Calculated properties

At the r²SCAN+rVV10 level, Br/RuAl(110) with 12.0 Br atoms nm⁻² adsorbed on the originally clean surface (surface unit cell of 1.00 nm²) (remark: a rebuilt layer, which a real surface needn't reach; from a provisional projection; r2SCAN+rVV10's magnetism here may be an artefact) shows a pre-modification mean ICOHP of the back bonds to Ru that survive, at surface Al that becomes bonded to 1 added Br of -1.89 eV and a ⟨ICOHP⟩ of intact Al–Ru backbonds, after modification, surface Al with 1 added Br of -1.78 eV.

At the r²SCAN+rVV10 level, ruthenium (0001) surface, bare before adsorption, with 7.9 × 10¹⁴ H atoms/cm² adsorbed (surface unit cell of 0.76 nm²) (remark: from a provisional projection) shows an initial-state average ICOHP of the back bonds to Ru left unbroken, for surface Ru that gains 1 added H neighbors of -1.57 eV and a final-state average ICOHP of the unbroken back bonds to Ru of surface Ru atoms having 1 added H neighbors of -1.52 eV.